Computed values

Task: estimate the BEEF-vdW result for YCu2TlP2 (P-3m1).
Answer: volume per atom 20 Å3/atom

Q: What does r²SCAN give for SrPd (Cmcm)?
A: The volume per atom is 27 Å3/atom.

Task: estimate the VASP (PBEsol with hybrid band edges) result for a solid solution of 45 mol% SnO2 in GeO2, Al-doped at a level of 10^15.6 cm⁻³, grown under hydrogen (10^0 bar, 700 °C, anion share 0.9) and thermally annealed at 350 °C (remark: hydrogen from H2 or its compound with the anion, whichever gives it the lower chemical potential).
Answer: acceptor level EA 0.632 eV

Task: estimate the HSE result for Rb3IrF6 (P21/c).
Answer: calculated energy gap 4.7 eV

Q: What does G0W0 from r2SCAN give for sodium hafnate (C2/m)?
A: The smallest direct quasiparticle gap from G0W0 on top of r2SCAN is 7.36 eV and the Eg,dir − Eg (G0W0 on r2SCAN) is 0.03 eV.

Task: estimate the r²SCAN result for the (100) surface plane of BaLuPt2 (P21/m).
Answer: surface energy γ 0.5 J/m²

Task: estimate the DFT code (r2SCAN) result for lithium-doped ZnO with a dopant concentration of 10^18.1 cm⁻³, annealed at 900 °C after growth at 1150 °C, an anion share of 0.95 and a hydrogen partial pressure of 10^0 bar (remark: hydrogen from H2 or its compound with the anion, whichever gives it the lower chemical potential; an upper limit).
Answer: log₁₀ of the charge carried by compensating defects in e per cm³ 12

Task: estimate the PET-MAD, on a structure that it relaxed and DFT didn't result for the (101) surface plane of MgPtSi (Pnma).
Answer: energy of adsorption of COOH from a machine-learning force field (MLFF) at the MLFF-relaxed geometry -2.07 eV, energy of adsorption of HCOO from a machine-learning force field (MLFF) at the MLFF-relaxed geometry -3.41 eV and adsorption energy difference E_ads(COOH) − E_ads(HCOO) from MLIP relaxations 1.34 eV